DFT results

Q: What does r2SCAN give for MgNi18In4SnN6 (C2/m, #12)?
A: The theoretical density is 8.58 g/cc, the formation energy with respect to competing phases is 25 meV atom⁻¹, the cohesive energy is 4.37 eV atom⁻¹ and the electronic density of states at the Fermi level N(EF) is 0.30 per eV per atom.

Task: estimate the r2SCAN result for RbK3Cu4Te4 (P-3m1).
Answer: theoretical density 4.59 g/cc, formation energy with respect to competing phases 3 meV atom⁻¹ and cohesive energy 3.03 eV atom⁻¹

Q: What does r2SCAN give for ScBO (R-3m)?
A: The theoretical density is 3.63 g/cc, the formation energy with respect to competing phases is 309 meV atom⁻¹, the cohesive energy is 6.50 eV atom⁻¹ and the electronic density of states at the Fermi level N(EF) is 0.09 per eV per atom.

Q: What does r2SCAN give for Nb6AuBi (Pmma, #51)?
A: The theoretical density is 9.76 g/cc, the formation energy with respect to competing phases is 114 meV atom⁻¹, the cohesive energy is 5.52 eV atom⁻¹ and the electronic density of states at the Fermi level N(EF) is 0.82 per eV per atom.

Task: estimate the r2SCAN+rVV10 result for Li2InBS3 (Pnma).
Answer: theoretical density 2.94 g/cc, formation energy with respect to competing phases 184 meV atom⁻¹ and cohesive energy 3.93 eV atom⁻¹

Task: estimate the r2SCAN+U+rVV10 result for (H3O)PbFe5(HSO4)6(SO4)6 (P1, #1).
Answer: theoretical density 3.05 g/cc and formation energy with respect to competing phases 12 meV atom⁻¹

Task: estimate the r2SCAN result for Ca2Cu9Ti8Ru4O36 (Immm, #71).
Answer: theoretical density 5.56 g/cc, formation energy with respect to competing phases 12 meV atom⁻¹, cohesive energy 5.53 eV atom⁻¹ and electronic density of states at the Fermi level N(EF) 0.15 per eV per atom

Q: What does r2SCAN give for Zr32N43 (C2/m, #12)?
A: The theoretical density is 5.84 g/cc, the formation energy with respect to competing phases is 38 meV atom⁻¹, the cohesive energy is 6.93 eV atom⁻¹ and the electronic density of states at the Fermi level N(EF) is 0.07 per eV per atom.

Q: What does r2SCAN give for IrGaGe (F-43m, #216)?
A: The theoretical density is 10.83 g/cc, the formation energy with respect to competing phases is 115 meV atom⁻¹, the cohesive energy is 4.91 eV atom⁻¹ and the electronic density of states at the Fermi level N(EF) is 0.55 per eV per atom.

Task: estimate the r2SCAN result for Ba4PdPt3Si4 (R3).
Answer: theoretical density 7.52 g/cc, formation energy with respect to competing phases -1 meV atom⁻¹, cohesive energy 5.01 eV atom⁻¹ and electronic density of states at the Fermi level N(EF) 0.21 per eV per atom

Task: estimate the r2SCAN+rVV10 result for Hg3Sc2S6 (R-3, #148).
Answer: theoretical density 5.20 g/cc, formation energy with respect to competing phases 178 meV atom⁻¹ and cohesive energy 3.61 eV atom⁻¹

Task: estimate the r2SCAN result for Cu3PSe4 (I-42m, #121).
Answer: theoretical density 5.46 g/cc, formation energy with respect to competing phases -14 meV atom⁻¹ and cohesive energy 3.35 eV atom⁻¹

Task: estimate the r2SCAN+rVV10 result for γ-BiB3O6 (P2_1/c, #14).
Answer: theoretical density 5.96 g/cc, formation energy with respect to competing phases 127 meV atom⁻¹ and cohesive energy 6.10 eV atom⁻¹
Experiment gives BiB3O6 (C2) a density of 4.8969 g/cm³ (single crystal).

Q: What does r2SCAN give for NaCu5V2O12 (Pn-3, #201)?
A: The theoretical density is 5.56 g/cc, the formation energy with respect to competing phases is 84 meV atom⁻¹, the cohesive energy is 4.57 eV atom⁻¹ and the electronic density of states at the Fermi level N(EF) is 0.36 per eV per atom.

Task: estimate the r2SCAN+rVV10 result for Ta14S29 (P1, #1).
Answer: theoretical density 6.66 g/cc, formation energy with respect to competing phases 51 meV atom⁻¹, cohesive energy 5.93 eV atom⁻¹ and electronic density of states at the Fermi level N(EF) 0.35 per eV per atom

Q: What does r2SCAN give for CaMgSi2O6 diopside?
A: The theoretical density is 3.27 g/cc, the formation energy with respect to competing phases is -16 meV atom⁻¹ and the cohesive energy is 6.21 eV atom⁻¹.
In experiments on it, the density is 3.22 g/cm³ (diopside, single crystal, natural crystal with microfractures).

Task: estimate the r2SCAN result for Mg31Pd2Zr15O64 (Pm).
Answer: theoretical density 3.88 g/cc, formation energy with respect to competing phases 119 meV atom⁻¹ and cohesive energy 5.99 eV atom⁻¹

Task: estimate the r2SCAN result for MnRu2Ga3 (P4/nmm, #129).
Answer: theoretical density 9.44 g/cc, formation energy with respect to competing phases 53 meV atom⁻¹, cohesive energy 4.39 eV atom⁻¹ and electronic density of states at the Fermi level N(EF) 0.28 per eV per atom

Task: estimate the r2SCAN result for Rb2AlBO4 (F-43m, #216).
Answer: theoretical density 4.35 g/cc, formation energy with respect to competing phases 95 meV atom⁻¹ and cohesive energy 5.35 eV atom⁻¹

Q: What does r2SCAN+rVV10 give for Sc2Ge3Te (Cmcm, #63)?
A: The theoretical density is 6.00 g/cc, the formation energy with respect to competing phases is 61 meV atom⁻¹, the cohesive energy is 4.60 eV atom⁻¹ and the electronic density of states at the Fermi level N(EF) is 0.38 per eV per atom.

Task: estimate the r2SCAN result for Y2GaGe (Cmcm, #63).
Answer: theoretical density 5.28 g/cc, cohesive energy 4.53 eV atom⁻¹ and electronic density of states at the Fermi level N(EF) 0.588 per eV per atom

Task: estimate the r2SCAN result for Li2Mg3Ti5O3N5F2 (P4/mmm, #123).
Answer: theoretical density 4.33 g/cc, formation energy with respect to competing phases 50 meV atom⁻¹, cohesive energy 5.74 eV atom⁻¹ and electronic density of states at the Fermi level N(EF) 0.20 per eV per atom

Q: What does r2SCAN+rVV10 give for RbMgCl3 (Pm-3m)?
A: The theoretical density is 2.93 g/cc, the formation energy with respect to competing phases is -8 meV atom⁻¹ and the cohesive energy is 3.61 eV atom⁻¹.
Experimentally, RbMgCl3 (6H, P63/mmc) has a density of 2.77 g/cm³ (single crystal).

Task: estimate the r2SCAN+rVV10 result for Ba2PtHfO6 (Fm-3m, #225).
Answer: theoretical density 9.09 g/cc, formation energy with respect to competing phases -16 meV atom⁻¹ and cohesive energy 6.20 eV atom⁻¹